DFT-PBEsol run on a 3-atom Au cluster on α-cristobalite SiO2(101) with 4.9 F per nm², lowest form found, unreacted with the surface (remark: the same calculation in r2SCAN+rVV10 missed its lab check) finished: binding energy per atom relative to isolated adatoms (positive = bound) = 1.38 eV, E_(N−1) + E_1 − E_N (adsorbed clusters and isolated adatom) = 1.38 eV, excess energy per atom relative to the bulk metal = 2.24 eV, E_bind per atom, free-atom reference (positive = stable) = 1.49 eV
rev-vdW-DF2//r²SCAN+rVV10 run on molybdenum (100) surface, bare before adsorption, with 15.2 × 10¹⁴ S atoms/cm² adsorbed, removal of one surface atom as Mo(g), 0.79 nm² surface cell (remark: not checked against measurements; a rebuilt layer, which a real surface needn't reach; an upper bound; r2SCAN+rVV10's magnetism here may be an artefact) finished: lowest removal energy found among the sites, with any ligands supplied by the surface = 7.84 eV
LAK with a full core hole on r²SCAN geometries run on underdense amorphous InGaZnO4 of density 5.24 g/cm³, O atom (neighbours Ga at 1.87 Å (which has 4 O), Ga at 1.94 Å (5 O), Zn at 1.99 Å (4 O)), defect-free, melt-quenched sample 2, broadened by 1 eV, energy scale aligned to the experimental peak of ZnO (remark: such values missed their lab check; a learned potential made the glass) finished: O K-edge absorption onset at a cross section of 0.25 Mb = 531.83 eV, E_centroid (O K-edge XAS, 528–548 eV) = 538.86 eV, energy of the 1st of 4 peaks in the oxygen K-edge X-ray absorption spectrum = 533.7 eV, E_peak (O K-edge XAS, 2nd of 4 peaks) = 536.4 eV, O K-edge absorption peak energy (3rd of 4 peaks) = 541.1 eV, energy position of peak 4 of 4 in the O K-edge X-ray absorption near-edge structure = 545.4 eV
harmonic transition-state theory on r²SCAN+rVV10//rev-vdW-DF2 run on reaction Ru(EtCp)(dmpd)* → Ru(dmpd)* + (EtCp)* on Ru(0001) precovered with 3.8 NH per nm², 1.59 nm² cell, dmpd: 2,4-dimethylpentadienyl (remark: the same calculation in rev-vdW-DF2 missed its lab check on clean surfaces' barriers; the saddle is mainly another motion than the bond's breaking; may be too fast, as any rise to the separated fragments isn't counted) finished: log10 of the forward rate constant in s⁻¹ at 200 °C = 1.2, log10 of the forward rate constant in s⁻¹ at 300 °C = 3.3, log10 of the forward rate constant in s⁻¹ at 400 °C = 4.8
r²SCAN+rVV10 run on the 180° domain wall on (10-10) in wurtzite Ga0.870B0.130N, the zigzag inversion boundary IDB*, one random arrangement of 216 sites finished: single-domain lattice parameter a = 3.101 Å, c_single-domain = 5.046 Å
DFT-r2SCAN run on heavily bismuth-doped 3C-SiC (F-43m) with 0.926% silicon-site substitution (4.5×10²⁰ cm⁻³), periodic dopants in the neutral charge state, lattice vectors of the r2SCAN-relaxed undoped host, spin-orbit effects omitted (remark: not checked against measurements) finished: Fermi level referenced to the CBM in the charged, jellium-compensated undoped cell with as many conduction electrons = 0.305 eV
DD-PBE0 on r²SCAN+rVV10 geometries run on rutile (110) TiO2/SiO2 SL, 1 and 1 cation planes in turn, stress-free, space group Pmm2 (remark: not checked against measurements) finished: calculated energy gap = 3.07 eV
HSE06 at r²SCAN's lattice run on β-Si3N4, V_N–C_Si, charge +1, Cs symmetry, local vibrational mode: the 2nd highest of 2 finished: harmonic vibrational frequency = 1240 cm^-1
ωB97M-V//ωB97X-D3(BJ) run on gas-phase ion-pair formation e⁻ + SiH3(SMe) → SiH3⁺ + SMe⁻ + e⁻ (remark: not checked against measurements) finished: thermodynamic threshold (T = 0 K) = 9.79 eV
DFT-r2SCAN run on titanium nitride (TiN) (Fm-3m), one-dimensional strain normal to (111), laterally clamped finished: volume change at 1.2% tensile strain = 1.2 %, volume change at 3% tensile strain = 3.0 %, volume change at 6% tensile strain = 6.0 %, volume change at 9% tensile strain = 9.0 %, volume change at 12% tensile strain = 12.0 %
r²SCAN+rVV10 on rescaled rev-vdW-DF2 geometries run on substitutional Ni at a site 3.6 Å below the Cu(100) surface (remark: the same calculation in rev-vdW-DF2 missed its lab check on pure metals) finished: energy change on replacing one Cu with Ni (solid Cu and ferromagnetic solid Ni reservoirs) = 0.04 eV, E_segr from a like site at 5.4 Å depth to this site (negative if exothermic) = 0.00 eV
transition-state theory on HSE06-D3(BJ)//r²SCAN+rVV10 run on Cl-terminated Si(001)-(2×1) under −1.5% in-plane strain, reaction SiCl2(g) + Cl* → SiCl3* (insertion in a surface bond) at a surface Si atom, 2.29 nm² surface cell (remark: not checked against measurements) finished: base-10 logarithm of the rate constant (s⁻¹) at 800 °C, with the adsorbed state as the initial state = 9.7, base-10 logarithm of the rate constant (s⁻¹) at 1000 °C, with the adsorbed state as the initial state = 9.9
HSE06 on r²SCAN geometries run on amorphous In-Ga-Zn oxide (In:Ga:Zn = 4:2:3), Zn atom (bonded to 4 O; 3.47 Å from the defect) at an O vacancy holding one H (charge -1; as H on metal; the missing O was bonded to 2 In and 1 Ga; nearest metals In at 1.9 Å, In at 2.1 Å, Ga at 2.9 Å, In at 3.1 Å and Ga at 3.2 Å) (remark: such values missed their lab check; a learned potential made the glass; it may ionize in a larger cell; metals trap two of the electrons, and in HSE06 such forms are almost never as stable as charge +1; includes a lasting rearrangement of the glass) finished: C_Q(⁶⁷Zn) = -17.6 MHz
scalar-relativistic MP2 run on isolated neutral Mn–Ru diatomic system, lowest-energy state found, with respect to the isolated atoms (remark: not checked against measurements; less sure, as one determinant describes the pair poorly) finished: interaction energy at a separation of 0.6 Å = 986.6 eV
DFT-r2SCAN run on one N atom replacing one O atom in amorphous In-Ga oxide (In:Ga atomic ratio 2:1), O site, d(Ga–O) = 1.85, 1.87 Å and d(In–O) = 2.30 Å in the defect-free cell (remark: a learned potential made the glass; not checked against measurements, and a related check on crystals missed; one site in one model; may include the glass's own relaxation) finished: (1-/1+) CTL above the VBM = 1.13 eV
DFT-r2SCAN run on FeSi-type CoSi, Mg_Co defect (remark: not checked against measurements) finished: lowest eigenvalue of the elastic dipole tensor (positive for lattice expansion) = 11.6 eV, middle principal value of the elastic dipole tensor P_ij (positive = expands the crystal) = 11.6 eV, largest principal value of the elastic dipole tensor (positive for lattice expansion) = 16.4 eV
LAK on r²SCAN geometries run on amorphous In-Ga-Zn oxide (In:Ga:Zn = 5:1:6), O atom (bonded to 1 In and 3 Zn; 2.53 Å from the defect) at an O vacancy (charge +2; the missing O was bonded to 1 In and 3 Zn; nearest metals Zn at 2.0 Å, In at 2.3 Å, Zn at 2.4 Å, Zn at 2.5 Å and In at 3.6 Å) (remark: such values missed their lab check; a learned potential made the glass) finished: ¹⁷O quadrupolar coupling constant C_Q = 3.84 MHz
r²SCAN+rVV10 run on fivefold site on the (100) surface of ScF3, ligand transfer F* + Si(CH3)4 → CH3* + SiF(CH3)3, which hands CH3 to a top Sc atom (originally bonded to 5 F), 1.62 nm² surface cell finished: interatomic C-Sc distance in the activated complex (bond made by the reaction) = 2.30 Å, interatomic Si-F distance in the activated complex (bond made by the reaction) = 1.87 Å, interatomic Si-C distance in the activated complex (bond cleaved by the reaction) = 2.64 Å, minimum possible magnitude of the TS imaginary frequency = 187 cm^-1
r²SCAN+rVV10 run on a free-standing (110) film of 8 cation layers cut from tetragonal (P42/nmc) HfO2, indexed on a 3.6 × 3.6 × 5.2 Å cell, with 2 × (O replaced by 2 F) on each face per 26 Å² cell (remark: not checked against measurements; it may have no barrier to the lower form; only metastable) finished: cation interlayer distance d_7,8, counted from the higher-vacuum-level face = 2.665 Å
DFT-PBEsol run on 4-atom Mo nucleus on a Rh(111) substrate, non-reacted adsorption configuration (remark: the same calculation in r2SCAN+rVV10 missed its lab check; rests on an intact structure that is metastable against reacting with the surface) finished: energy of the heaped or upright form less the flat-lying form = 1.58 eV
r²SCAN on r²SCAN+rVV10 geometries run on bare (101) surface of anatase TiO2, surface Ti atom (bonded to 5 O, and to N of the adsorbate; 0.5 Å below the adsorbate-free surface's top heavy atom) beside the adsorbed product of the step Hf(NMe2)4 → Hf(NMe2)3* + NMe2*, θ = 0.86 nm⁻² (remark: the product may have lower forms; less sure, as electrons probably drifted into a level that the hole pulls down) finished: Bader charge of Ti with the core hole (hole charge included) = 2.02 e
rev-vdW-DF2 run on Al(Me-amd)(CH3) surface species on Al/Co-terminated CoAl(110), Me-amd: N,N'-dimethylacetamidinate (remark: this method missed its lab check) finished: ΔE_form (ref. Al(s), CH4(g), NH3(g), H2(g)) = 2.13 eV
HISS run on N dangling bond (backed by three Ga) with Se in place of the N near the interface of Al2O3 on GaN(0001), 1.3 Å deep in GaN, interface 2, N-face (000-1) GaN/Al2O3 (remark: one site in one model; not checked against measurements) finished: passivation reaction energy (negative if exothermic) exchanging atoms with trigonal Se and N2 molecules (Fermi level at mid-gap of GaN) = -1.15 eV
scalar-relativistic r²SCAN run on isolated neutral Al–Pd diatomic system, lowest electronic state identified finished: E_HOMO at R = 0.2 Å = -5.81 eV, E_HOMO at R = 0.25 Å = -5.91 eV, E_HOMO at R = 0.3 Å = -5.92 eV, E_HOMO at R = 0.35 Å = -5.57 eV, E_HOMO at R = 0.4 Å = -5.57 eV, E_HOMO at R = 0.45 Å = -5.64 eV